Compound; Symmetry; System; Theory; Remark; Result
Al1 C2 Sb1 Sc4; P-6m2, #187; -; MACE-MPA-0 (machine-learned potential); -; "elastic stiffness c44 40.37 GPa; Poisson's ratio from the Hill-averaged bulk and shear moduli 0.249; longitudinal sound speed in the polycrystalline material 5.836 km/s; transverse wave speed cT in a polycrystalline solid 3.373 km/s; Debye temperature from elastic constants 426.3 K"
As1 O4 V1; I41/amd, #141; -; DFT-LDA; -; average electron effective mass 0.79 m_0
Au7 Co1; Fm-3m, #225; -; DFT (PBEsol); not the ground state; formation energy 0.14 eV atom⁻¹
Cs1 Sb1 Sn1; R3m, #160; on the lattice of RbSnSb; HSE12s; -; calculated smallest valence-to-conduction band gap at the same k-point 0.650 eV
Hg2Zn3S4Se; R3m; -; Stillinger-Weber (force field); -; wavenumber of the lowest-lying optical phonon at the Brillouin zone centre (negative if imaginary) 37.38 cm-1
BaPO3; R3m; -; hybrid DFT (HSE06); -; calculated smallest valence-to-conduction band gap at the same k-point 2.319 eV
K1 Na1 O4 Os1; I-4, #82; -; DFT (PBEsol); -; formation energy -1.35 eV atom⁻¹
LaSc2Zn; P4/mmm; -; DFT-LDA; doubtful; average vF 2.473 10⁵ m/s
Mg3 O4 V1; P2/c, #13; -1.2% biaxial strain in the (100) plane; DFT (PBEsol); -; net magnetic moment μ 0.00 μB/atom
Ag1 Cu1 In1 Se4 Tl1; I-4, #82; -; PET-OMat-S (machine-learned potential); -; formation energy -0.32 eV atom⁻¹
ordered LiGeAs0.75P0.25; R3m, #160; -; r2SCAN+D3(BJ); doubtful: it includes the strain energy of another functional's geometry; formation energy referenced to the R3m phases of LiGeP and LiGeAs 2.640 meV/atom
ordered TlI0.75Cl0.25; Cm, #8; -; r2SCAN+rVV10; -; "highest Γ-point phonon frequency of the simulation cell 117.3 cm-1; formation energy referenced to the Cmcm phases of TlI and TlCl 21.68 meV/atom"
PtAu2; C2/m; +2.4% uniaxial strain along [100]; EAM (force field); -; wavenumber of the lowest-lying optical phonon at the Brillouin zone centre (negative if imaginary) 66.23 cm-1
ordered GeI0.75Br1.25; Cm, #8; -; TM; -; average electron effective mass 0.37 m_0
Ge1 Ta1; Cmcm, #63; -; DFT (PBEsol); -; formation energy -0.13 eV atom⁻¹
In1 O1 P1 S3; P1, #1; -; B3PW91; -; volume 24.1 Å^3/atom
Bi1 In1 Te2; R-3m, #166; -; DFT (PBEsol); -; formation energy -0.24 eV atom⁻¹
Fe3GeAl2; P4/mmm; -; DFT-LDA; -; "N(E) within ~0.2 eV of EF 0.966 states/eV per atom; DOS spin polarization near EF -28.20 %; max. atomic spin moment ms 0.498 Bohr magnetons"
Ag1 Ba2 O6 Sb1; I4/m, #87; -; DFT (PBEsol); -; calculated smallest valence-to-conduction band gap at the same k-point 0.977 eV
F6 Sn1 Zn1; Fm-3m, #225; -; PBEsol+D3(BJ)-ATM; doubtful; harmonic average of the effective mass of holes over crystal directions 1.177 m_0
Al2 Bi3 Ga2 P1; P3m1, #156; -; DFT (PBEsol); -; "elastic stiffness c44 19.77 GPa; Poisson's ratio from the Hill-averaged bulk and shear moduli 0.299; longitudinal sound speed in the polycrystalline material 3.552 km/s; transverse wave speed cT in a polycrystalline solid 1.901 km/s; Debye temperature from elastic constants 206.8 K"
Au1 H4 N1 S4 W1; I-4, #82; -; r2SCAN+D3(BJ); -; average electron effective mass 2.40 m_0
Sr4GeS5; I4/mmm; -; WC; -; volume 25.6 Å^3/atom
geikielite (MgTiO3); R-3; -3.6% uniaxial strain along [1-100], other dimensions held; DFT (r2SCAN); -; "mean nearest-neighbour (NN) spacing 1.878 Å; shortest center-to-vertex distance in the O coordination polyhedron 1.841 Å; longest O bond length in the first coordination shell 2.138 Å"